Simulation summary

MoCl4 adsorbed on Mo(110) precovered with 10.7 NH per nm², 1.12 nm² cell; optB88-vdW//rev-vdW-DF2 (remark: the same calculation in rev-vdW-DF2 missed its lab check on clean surfaces; the layer rearranges into a higher form than its reference, and a lower one may exist; an adsorbed state may be short-lived; it may split as it lands); shift in adsorption energy vs. the clean surface (positive if weaker) 3.25 eV
CH3CH2O adsorbed on Ru(0001) precovered with 1.9 (EtCp) per nm², 1.59 nm² cell; r2SCAN+rVV10//rev-vdW-DF2 (remark: the same calculation in rev-vdW-DF2 missed its lab check on clean surfaces; the clean surface's cell may differ in width); shift in adsorption energy vs. the clean surface (positive if weaker) 0.20 eV